Computed values

CuZnVO4 (Imma) by r²SCAN+U (remark: the magnetic order is undecided) => largest atomic moment 0.80 μB, magnetisation 0.00 T, lead of parallel spins over the best other order -15 meV per magnetic atom
Se2 Te1 Th1 (P2_1/m, no. 11) by HSE06 => calculated least direct gap 1.12 eV, calculated band gap with spin-orbit coupling 0.97 eV
Bi3IrO7 (bismuth iridium oxide) (Cmcm, no. 63), (001) slab by r2SCAN => surface energy 0.7 J/m2
Hf4 Ir4 Pt3 Sb7 Sc3 (R3m, no. 160) by r2SCAN => volume 21 Å³/atom
Cr1 Mg1 N8 Sc3 Zr3 (R-3m, no. 166) by r2SCAN (remark: the magnetic order is undecided) => lead of parallel spins over the best other order -2 meV per magnetic atom
Sb2 Te5 (P-3m1, no. 164) by rev-vdW-DF2 => volume 32 Å³/atom
Ta4CoSi (tantalum cobalt silicide) (Cmme, no. 67) by r²SCAN, intrinsic part, bands filled at 300 K => spin Hall conductivity in r2SCAN with the spin along its own flow 227 ħ/e S/cm, spin Hall conductivity in r2SCAN -814 ħ/e S/cm
Ag2 Ba1 Ge1 Te4 (I222, no. 23) by r²SCAN+rVV10 => net magnetic moment 0.0 μB/atom
BiMgSiS4 (P4/nnc) by r2SCAN => density 3.57 g/cm³, energy above competing phases 70 meV/atom, cohesive energy 3.78 eV/atom
ZnGa3Al3 (R3) by r2SCAN => density 5.16 g/cm³, energy above competing phases 93 meV/atom, cohesive energy 2.87 eV/atom, states at Fermi level 0.34 per eV per atom
H1 Mn2 Te1 (P2_1, no. 4) by r2SCAN => shear modulus 14 GPa, Young's modulus 34 GPa
As3 Mo2 S3 Se1 Si3 (P-6, no. 174) by r²SCAN+D4 => formation energy -0.5 eV/atom
NaMg2AlS4 (sodium magnesium aluminum sulfide) (Pmn2_1, no. 31) by r²SCAN+rVV10 => volume 23 Å³/atom
LiRuO3 (lithium ruthenium oxide) (R3c, no. 161) by r2SCAN => formation energy -1.5 eV/atom
Bi2CdS4 (bismuth cadmium sulfide) (R-3m, no. 166) by r²SCAN+D4 => shear modulus 20 GPa, Young's modulus 52 GPa
MoOs3Si4 (molybdenum osmium silicide) (R3, no. 146), spin-orbit: if heavy by Ziman's formula (on r²SCAN's electron-phonon coupling, with PBEsol's spin-orbit correction) => rise of the phonon-limited resistivity with temperature at 300 K in r2SCAN, with any correction for spin-orbit coupling 0.369 % per K